DFT results

When RuLa2N3 (#71) is calculated with r2SCAN, the DOS near EF (about ±0.4 eV) is 0.651 states/eV per atom.
When PtV2Ta (#40) is calculated with r2SCAN, the DOS near EF (about ±0.4 eV) is 1.118 states/eV per atom and the ΔE_mix vs. Pm-3n V3Pt and Pm-3n Ta3Pt is 29.37 meV atom⁻¹.
When Pd4Sc3Mg2(10-10) (#164) (7.9 Å film) is calculated with HISS, the electron work function is 3.51 eV.
We ran HSE06 on Sc3SiN(100) (#127) (12.1 Å film) and found that its DOS near EF (about ±0.2 eV) is 0.610 states/eV per atom.
When Cu5Ag(010) (#65) (16.4 Å film) is calculated with LDA (remark: doubtful: it includes the strain energy of another functional's geometry), the surface energy per unit area is 2.38 J m⁻².
We ran SevenNet-0 (machine-learned potential) on SnInPd3(100) (#12) (19.4 Å film) and found that its surface energy per unit area is 0.71 J m⁻².
When Ni5Ge (Cmmm) is calculated with PBEsol, the DOS near EF (about ±0.2 eV) is 1.268 states/eV per atom, the spin polarisation of the electronic states near the Fermi level is -24.09 % and the highest spin moment of any atom is 0.158 μ_B.
When a neutral Cs vacancy in Cs2TaBr6 (Fm-3m) (36-atom cell, from the pure elements) is calculated with HSE06 (remark: doubtful: it includes the strain energy of another functional's geometry), the energy of formation is 2.11 eV.